Simulation summary

Compound & System & Theory & Remark & d$_{TS}$(Mo–C) of the bond cleaved in the reaction [Å] & Lower bound for the imaginary normal-mode frequency of the first-order saddle point [cm^-1] & ZPE correction to the transition-state energy, relative to the separated reactants [eV] \\
\hline
(0001)-oriented 4H-SiC whose topmost Si atoms each carry one chemisorbed H & reaction Mo(CO)6 → Mo(CO)5* + CO, supercell area of 0.98 nm² & r²SCAN+rVV10 & on the hexagonally stacked one of this polytype's two terraces; the saddle may be that of another motion & 3.52 & 54 & -0.05 \\